Computed values

amorphous InGaZnO4, Ga atom (bonded to 3 O and 1 H; to 4 O without the defect; 1.71 Å from the defect) at an O vacancy holding one H (charge -1; as H on metal; the missing O was bonded to 1 Ga and 2 Zn; nearest metals Ga at 1.8 Å, Zn at 2.1 Å, In at 2.5 Å, Zn at 3.0 Å and Zn at 3.4 Å) by LAK on r²SCAN geometries (remark: such values missed their lab check; a learned potential made the glass; metals trap two of the electrons, and in HSE06 such forms are almost never as stable as charge +1; includes a lasting rearrangement of the glass) -> quadrupole coupling C_Q of ⁷¹Ga -14.5 MHz